Simulation summary

Al2GaInS6 (space group R3) was studied in DFT-PBEsol, where its formation enthalpy equals -0.83 eV atom⁻¹.
Al2GaInO6 (space group Cm) was studied in LAK (remark: doubtful: it includes the strain energy of another functional's geometry), where its formation enthalpy equals -2.66 eV atom⁻¹.
Within DFT (LDA), Sc4InAl2N7 (space group Cm) (remark: doubtful: it includes the strain energy of another functional's geometry) is found to have a formation enthalpy of -1.66 eV atom⁻¹.
Within SCAN, GaAl2As3 (space group Imm2) (remark: doubtful: it includes the strain energy of another functional's geometry) is found to have a formation enthalpy of -0.53 eV atom⁻¹.
A two-dimensional (2D) nanosheet of SnTaSe4 (space group P2/m) (1L) was studied in DFT (LDA) (remark: doubtful: it includes the strain energy of another functional's geometry), where its formation enthalpy equals -0.47 eV atom⁻¹.
Measurements on NbN (hexagonal) find a formation enthalpy of -56.8 kcal/mol. WC-type niobium nitride was studied in DFT-PBEsol, where its formation enthalpy equals -1.37 eV atom⁻¹.
Within DFT-PBE, MoZrS4 (space group Cm) (remark: doubtful: it includes the strain energy of another functional's geometry) is found to have a formation enthalpy of -1.09 eV atom⁻¹.
Within SevenNet-0+D3(BJ) (machine-learned potential), SnHf2SiO8 (space group I-4m2) is found to have a formation enthalpy of -2.86 eV atom⁻¹.
CsAgO (space group I4/mmm) was studied in MACE-MPA-0 (machine-learned potential), where its formation enthalpy equals -0.87 eV atom⁻¹.
GeSb2SeTe3 (space group R3m) was studied in DFT-r2SCAN (remark: doubtful: it includes the strain energy of another functional's geometry), where its formation enthalpy equals -0.13 eV atom⁻¹.
A two-dimensional (2D) nanosheet of Ga2In2SSe3 (space group Cm) (1L) was studied in PBE+D3(BJ), where its formation enthalpy equals -0.48 eV atom⁻¹.
Within DFT-PBEsol, L11 CuPt is found to have a formation enthalpy of -0.16 eV atom⁻¹.